Computed values

Mg2PdO3 (Immm), +2.25% shear strain between [100] and [010] by MACE-MPA-0 (machine-learned potential) => E_strained − E_unstrained 1.123 meV per atom, shear stress 1.552 GPa